First-principles data

compound	case	functional	remark	segregation energy relative to a substitutional site in bulk CuAl2 (negative = favorable segregation) [eV]
Ag substituting for Al at the (211) twin boundary in θ-CuAl2	substituting for Al 1.3 Å from the boundary plane, one solute atom per 0.74 nm²	r2SCAN	not checked against measurements	-0.25
metastable Al-terminated θ-CuAl2(001)/Ta-terminated WC-type TaN(0001) coincidence interface with P substituting for Cu	substituting for Cu 2.9 Å from the interface plane, one solute atom per 1.08 nm², matched at 3:15 surface cells, rotated by 15°, TaN strained by 0.1% and -3.7%	r2SCAN	not checked against measurements; an idealized interface, with no sites tried inside the TaN; the clean interface may be only metastable	-0.50